[r²SCAN] Sr3Pd20Si6 (space group Fm-3m): interband part of Im ε(ω) at a photon energy of 0.5 eV = 31, interband part of Im ε(ω) at a photon energy of 0.75 eV = 31, interband part of Im ε(ω) at a photon energy of 1 eV = 31, interband part of Im ε(ω) at a photon energy of 1.25 eV = 31, interband part of Im ε(ω) at a photon energy of 1.5 eV = 25, interband part of Im ε(ω) at a photon energy of 2 eV = 15
[r²SCAN] Ta3Nb2W (space group Imma): interband part of Im ε(ω) at a photon energy of 3 eV = 18, interband part of Im ε(ω) at a photon energy of 5 eV = 22